Simulation summary

Calculations on Bi3SbTe6 in R-3m (at a pressure of 2 GPa) with r2SCAN+rVV10 yield an a-axis lattice constant of 4.319 Å, a unit-cell edge length c of 121.6 Å, a density of 7.681 g/cm³, a nearest-neighbor distance averaged over all atoms of 3.061 Å, a shortest Bi–neighbor distance in the first coordination shell of 3.040 Å and a longest Bi–neighbour distance in the first coordination sphere of 3.220 Å.
Calculations on the Sc-Pd-Bi compound ScPd6Bi in P4/mmm with r2SCAN yield an a-axis lattice constant of 5.713 Å, a unit-cell edge length c of 4.043 Å, a density of 11.23 g/cm³ and a nearest-neighbor distance averaged over all atoms of 2.803 Å.
Calculations on C8H6BrN3O2 in P-1 with r2SCAN+D3(BJ) yield an a-axis lattice constant of 4.692 Å, a cell length b of 9.510 Å, a unit-cell edge length c of 9.683 Å, a density of 1.990 g/cm³, a nearest-neighbor distance averaged over all atoms of 1.215 Å and a longest N–neighbour distance in the first coordination sphere of 1.432 Å.
With r2SCAN, we obtain for 4H-germanium carbide in P6_3mc (-4.5% uniaxial strain parallel to [0001]) an a-axis lattice constant of 3.242 Å, a unit-cell edge length c of 10.10 Å, a density of 6.117 g/cm³, a nearest-neighbor distance averaged over all atoms of 1.925 Å, a shortest C–neighbor distance in the first coordination shell of 1.920 Å and a longest C–neighbour distance in the first coordination sphere of 1.966 Å.
Calculations on Sc4SbTe4 in C2/m (+2% uniaxial strain along [001]) with r2SCAN yield an a-axis lattice constant of 13.84 Å, a cell length b of 4.123 Å, a unit-cell edge length c of 10.39 Å, a density of 5.293 g/cm³, a nearest-neighbor distance averaged over all atoms of 2.921 Å and a shortest Te–neighbor distance in the first coordination shell of 2.911 Å.
Calculations on Ba4YSbO8 in Cmmm with HSE06 yield an a-axis lattice constant of 5.923 Å, a cell length b of 13.46 Å, a unit-cell edge length c of 5.954 Å, a density of 6.211 g/cm³ and a nearest-neighbor distance averaged over all atoms of 2.221 Å.
Calculations on the hafnium titanium palladium arsenide Hf2TiPd4As4 in Pm with r2SCAN yield an a-axis lattice constant of 6.487 Å, a cell length b of 3.862 Å, a unit-cell edge length c of 7.659 Å, a density of 9.782 g/cm³, a nearest-neighbor distance averaged over all atoms of 2.536 Å and a β angle of the conventional unit cell of 90.74 degrees.
Calculations on Ti5Si in R32 (at 2.5 GPa) with r2SCAN yield an a-axis lattice constant of 5.001 Å, a unit-cell edge length c of 13.20 Å, a density of 4.659 g/cm³, a nearest-neighbor distance averaged over all atoms of 2.713 Å, a shortest Si–neighbor distance in the first coordination shell of 2.683 Å and a longest Si–neighbour distance in the first coordination sphere of 2.895 Å.